crystal, space group, method, remark, mixing energy relative to HfTiNiSi3 and HfWNiSi3 in the Amm2 structure [meV atom⁻¹]
Hf2 Ni2 Si6 Ti1 W1, Cm, OFR2, doubtful: it includes the strain energy of another functional's geometry, -8.818